Simulation summary

An O atom (bonded to 1 Ga and 2 Zn; 2.55 Å from the defect) at an O vacancy holding two H (charge 0; as two H on metals; the missing O was bonded to 2 In, 1 Ga and 1 Zn; nearest metals In at 2.1 Å, Zn at 2.2 Å, Ga at 2.3 Å, In at 2.6 Å and Zn at 3.0 Å) in amorphous InGaZnO4 was studied in HSE06 on r2SCAN geometries (remark: such values missed their lab check; a learned potential made the glass), where its quadrupole coupling C_Q of ¹⁷O equals 5.81 MHz.